Computed values

Formula  Case  Method  Remark  E_mix (reference: InSb3Se3Te3 and InSb3Se3S3 sheets of the same type) [meV atom⁻¹]
InSb3Se3TeS2  ultrathin sheet  rev-vdW-DF2  doubtful: it includes the strain energy of another functional's geometry  28.75